Computed values

PBEsol on r²SCAN+rVV10 geometries predicts that Sr-doped rock-salt CaO (4 Sr replacing Ca in 16 formula units) (one quasi-random cell, stress-free, space group Fmm2, pseudocubic axes a ≤ b ≤ c) (remark: not checked against measurements) has a ⟨Z*$_{aa}$⟩ of O of -2.39 e, a mean Born charge of oxygen in the b direction of -2.39 e and an average c-axis Born charge of oxygen of -2.38 e.

PBEsol on r²SCAN+rVV10 geometries predicts that a (101) superlattice of rutile TiO2 and GeO2 (3 and 1 cation planes in turn, stress-free, space group P21/c, the ideal rutile cell's axes) (remark: not checked against measurements) has a ⟨Z*$_{aa}$⟩ of O of -2.76 e, a mean Born charge of oxygen in the b direction of -2.81 e and an average c-axis Born charge of oxygen of -3.28 e.

PBEsol on r²SCAN+rVV10 geometries gives perovskite BaTiO3 with 2 La for Ba and 2 Sc for Ti in 8 formula units (one quasi-random cell, stress-free, space group Cm, pseudocubic axes a ≤ b ≤ c) (remark: not checked against measurements) a ⟨Z*$_{aa}$⟩ of O of -2.95 e, a mean Born charge of oxygen in the b direction of -2.95 e and an average c-axis Born charge of oxygen of -2.93 e.

PBEsol on r²SCAN+rVV10 geometries gives perovskite SrZrO3 with 1 Bi for Sr and 1 Li for Sr in 8 formula units (lowest arrangement found, stress-free, space group Pm, pseudocubic axes a ≤ b ≤ c) (remark: not checked against measurements) a ⟨Z*$_{aa}$⟩ of O of -2.83 e, a mean Born charge of oxygen in the b direction of -2.78 e and an average c-axis Born charge of oxygen of -2.82 e.

PBEsol on r²SCAN+rVV10 geometries gives Bi-substituted rutile TiO$_{2}$ with interstitial hydrogen (16-f.u. supercell, 1 Bi_Ti, 1 H_i) (lowest-energy arrangement identified, zero stress, space group P1, ideal rutile cell setting with a ≤ b) (remark: not checked against measurements; the rutile cell can't hold a distortion that may lower it) a ⟨Z*$_{aa}$⟩ of O of -3.01 e, a mean Born charge of oxygen in the b direction of -3.05 e, an average c-axis Born charge of oxygen of -3.62 e, a ⟨Z*$_{aa}$⟩ of H of 0.77 e, a mean Born charge of hydrogen in the b direction of 0.57 e and an average c-axis Born charge of hydrogen of 0.44 e.

PBEsol on r²SCAN+rVV10 geometries predicts that a (001) superlattice of anatase TiO2 and SiO2 (5 and 1 cation planes in turn, stress-free, space group I-4m2, the ideal anatase cell's axes a ≤ b) (remark: not checked against measurements; functionals give different space groups) has a ⟨Z*$_{aa}$⟩ of O of -2.99 e, a mean Born charge of oxygen in the b direction of -2.99 e and an average c-axis Born charge of oxygen of -2.59 e.